Formula; Space group; Case; expt.; Method; Result
Pt2CuAl; P4/mmm, no. 123; -; -; r²SCAN; "crystal density 14.45 g/cm3; energy relative to the most stable decomposition products 34 meV/atom; E_coh 5.44 eV/atom; N(E_F) 0.21 per eV per atom"
BaHf12C3N12; C2/m, no. 12; -; -; r²SCAN; "crystal density 10.39 g/cm3; energy relative to the most stable decomposition products 3 meV/atom; E_coh 7.36 eV/atom; N(E_F) 0.09 per eV per atom"
Ba8LaZn3Ta6O27; P-31m, no. 162; -; -; r²SCAN; "crystal density 7.98 g/cm3; energy relative to the most stable decomposition products 39 meV/atom; E_coh 6.41 eV/atom; N(E_F) 0.23 per eV per atom"
RbKNa2Bi2Si2O7(CO3)2; P-1, no. 2; -; -; r2SCAN+rVV10; "crystal density 4.58 g/cm3; energy relative to the most stable decomposition products 46 meV/atom; E_coh 5.16 eV/atom"
AlSi2S; P-3m1, no. 164; -; -; r²SCAN; "crystal density 2.21 g/cm3; energy relative to the most stable decomposition products 14 meV/atom; E_coh 4.48 eV/atom"
Ba3Mo2O8; C2; -; -; r2SCAN+U; "crystal density 5.53 g/cm3; energy relative to the most stable decomposition products 73 meV/atom"
Mn2Fe5O2N6; R3m, no. 160; -; -; r²SCAN; "crystal density 5.26 g/cm3; energy relative to the most stable decomposition products 105 meV/atom; E_coh 4.80 eV/atom; N(E_F) 0.35 per eV per atom"
Ga2Mo3O12; R-3c, no. 167; -; -; r2SCAN+U; "crystal density 3.56 g/cm3; energy relative to the most stable decomposition products 1 meV/atom"
ThPd2; I4/mmm, no. 139; -; -; r²SCAN; "crystal density 11.76 g/cm3; energy relative to the most stable decomposition products -8 meV/atom; E_coh 5.63 eV/atom; N(E_F) 0.37 per eV per atom"
Fe4Si; R-3m, no. 166; -; -; r²SCAN; "crystal density 7.35 g/cm3; energy relative to the most stable decomposition products -8 meV/atom; E_coh 4.85 eV/atom; N(E_F) 0.47 per eV per atom"
Ba5Ga2; Ibam, no. 72; -; -; r2SCAN+rVV10; "crystal density 4.85 g/cm3; energy relative to the most stable decomposition products 17 meV/atom; E_coh 2.74 eV/atom; N(E_F) 0.16 per eV per atom"
Ba6Ca6Mg(CO3)13; R3, no. 146; -; Ba6Ca6Mg(CO3)13 (benstonite, R-3): density 3.695 g/cm³ (calculated from X-ray cell); r²SCAN; "crystal density 3.71 g/cm3; energy relative to the most stable decomposition products 2 meV/atom; E_coh 6.06 eV/atom"
Nb2MoCN2; Amm2, no. 38; -; -; GGA-PBEsol; "crystal density 8.48 g/cm3; energy relative to the most stable decomposition products 29 meV/atom; N(E_F) 0.16 per eV per atom"
Ti6N7; P-3m1, no. 164; -; -; r²SCAN; "crystal density 5.19 g/cm3; energy relative to the most stable decomposition products 152 meV/atom; E_coh 6.42 eV/atom; N(E_F) 0.33 per eV per atom"
RuSbTe; Pnma, no. 62; -; RuSbTe (arsenopyrite type, P21/c): density 8.87 g/cm³ (298 K, X-ray density); r²SCAN; "crystal density 8.18 g/cm3; energy relative to the most stable decomposition products 212 meV/atom; E_coh 3.87 eV/atom; N(E_F) 0.63 per eV per atom"
CsSc8Si2Te8; P2/m, no. 10; -; -; r2SCAN+rVV10; "crystal density 4.68 g/cm3; energy relative to the most stable decomposition products 44 meV/atom; E_coh 4.67 eV/atom; N(E_F) 0.13 per eV per atom"
Sc8Pt24B; Pm-3m, no. 221; -; -; r²SCAN; "crystal density 16.33 g/cm3; energy relative to the most stable decomposition products -1 meV/atom; E_coh 6.41 eV/atom; N(E_F) 0.52 per eV per atom"
Al3BC; P6_3/mmc, no. 194; -; -; r²SCAN; "crystal density 2.85 g/cm3; energy relative to the most stable decomposition products 8 meV/atom; E_coh 5.11 eV/atom"
MgW5O16; Pc; -; -; r2SCAN+U; "crystal density 6.91 g/cm3; energy relative to the most stable decomposition products 159 meV/atom"
PdSc4Ge3O14; R-3m, no. 166; -; -; r²SCAN; "crystal density 5.36 g/cm3; energy relative to the most stable decomposition products 5 meV/atom; E_coh 5.84 eV/atom"
K8Hg3CdTe4; P4mm; no spin; -; r2SCAN+rVV10; "crystal density 4.62 g/cm3; E_coh 2.17 eV/atom"
Cs3BiO3; P2_13, no. 198; -; -; r²SCAN; "crystal density 5.48 g/cm3; energy relative to the most stable decomposition products -103 meV/atom; E_coh 3.32 eV/atom"
Pb4La2O11; P2_1/c, no. 14; -; -; r²SCAN; "crystal density 8.67 g/cm3; E_coh 4.75 eV/atom"
Y9Co8Ga2Al5; Pm, no. 6; -; -; r²SCAN; "crystal density 5.65 g/cm3; energy relative to the most stable decomposition products 76 meV/atom; E_coh 4.43 eV/atom; N(E_F) 0.53 per eV per atom"